DFT results

compound; space group; case; functional; remark; result
AuGe; P6₃/mmc; -; HSE06 hybrid DFT; -; volume 20 Å³/atom
Zr₃PdPt₂Zn₃In₃; Imm2; at 5 GPa; PET-OMAD-S (machine-learned potential); without LO-TO splitting; top optical phonon 219 cm-1